compound  functional  remark  result
tetragonal Si3Ge(112) [diamond structure (110)] grown on cubic La2Hf2O7(110)  r2SCAN+rVV10 with HSE06 band edges  -  valence band offset (Si3Ge relative to La2Hf2O7) 3.47 eV; conduction band offset (Si3Ge relative to La2Hf2O7) -1.61 eV
half-Heusler ScNiSb  DFT-r2SCAN  -  magnetic moment 0.00 Bohr magnetons per atom
tetragonal Sn(110) deposited on orthorhombic RuB2(100), coincidence cell 2  r2SCAN+rVV10  -  work of separation 2.13 J m⁻²; shortest film–substrate distance 2.56 Å; work function difference (Sn minus RuB2) -0.613 eV
cubic SrZrO3(100) deposited on tetragonal HfSiO4(110)  r2SCAN+rVV10  -  work of separation 1.54 J m⁻²; shortest film–substrate distance 2.08 Å; interface dipole Δ -1.83 eV
cubic Ba3SnO(110) deposited on orthorhombic Ca3GeO(121)  r2SCAN+rVV10  -  shortest film–substrate distance 2.29 Å; interface dipole Δ -0.151 eV
cubic HfRu(110) deposited on tetragonal BaSrTi2O6(100) [perovskite (110)]  r2SCAN+rVV10  this method failed a lab check: work of separation  work of separation 2.36 J m⁻²
InGaAs (In fraction 0.25)/Al0.125Ga0.875As0.9375Sb0.0625 on a (001) GaAs substrate  HSE06 + SOC  -  conduction band offset (Al0.125Ga0.875As0.9375Sb0.0625 relative to In0.25Ga0.75As) 0.292 eV; valence band offset (In0.25Ga0.75As relative to Al0.125Ga0.875As0.9375Sb0.0625) 0.0677 eV; calculated band gap Eg of In0.25Ga0.75As 0.950 eV; calculated band gap Eg of Al0.125Ga0.875As0.9375Sb0.0625 1.31 eV
1L-GeH/1L-BiBrTe  HSE06 with r2SCAN's spin-orbit shift  -  calculated band gap Eg of BiBrTe 1.41 eV; calculated band gap Eg of GeH 1.95 eV
interface between Li and Cd2SeTe(110)  r2SCAN with HSE06 band edges  this method failed a lab check: a barrier's change between two contacts on one III–V crystal; this method failed a lab check: a barrier's change between two nitrides or other such compounds on Si or Ge  n-SBH -0.466 eV; p-SBH 1.56 eV
orthorhombic SrN6(001) grown on cubic TlCl(110)  r2SCAN+rVV10 with HSE06 band edges  -  valence band offset (SrN6 relative to TlCl) -0.919 eV; conduction band offset (SrN6 relative to TlCl) 1.73 eV
tetragonal Ta2Se(001)/hexagonal GaN(11-20) contact  r2SCAN+rVV10 with HSE06 band edges  this method failed a lab check: a barrier's change between two metals on one substrate  n-SBH 0.837 eV; p-SBH 2.36 eV
trigonal AgScSe2(10-10) deposited on orthorhombic AlGaN2(110) [wurtzite (10-10)]  r2SCAN+rVV10  -  work of separation 0.964 J m⁻²; shortest film–substrate distance 1.93 Å; interface dipole Δ 1.05 eV